First-principles data

With DFT-HSE06, we obtain for ordered Sc₀.₅Al₀.₅N in No. 123 a computed band gap of 1.8 eV.